TiTaAl₄ (#38); PET-MAD-S 1.6 (machine-learned potential); shear modulus (VRH average) 80.74 GPa; Hill Young's modulus EH 196.3 GPa
CuAu-I ordered InGaAs2 (P-4m2); DFT-LDA; shear modulus (VRH average) 33.82 GPa; Hill Young's modulus EH 86.82 GPa; elastic tensor component C11 116.8 GPa; elastic tensor component C12 31.97 GPa; elastic tensor component C13 51.53 GPa; elastic tensor component C33 98.11 GPa